Simulation summary

Compound & Symmetry & Theory & Remark & Magnetic moment [μ_B/atom] \\
\hline
rhombohedral ScCo$_{16}$Si$_{15}$ & R3, rhombohedral & r²SCAN & - & 0.03 \\
tetragonal NiCu$_{4}$Be$_{4}$Tl & P4/nmm, tetragonal & r²SCAN & the magnetic order is undecided & 0.02 \\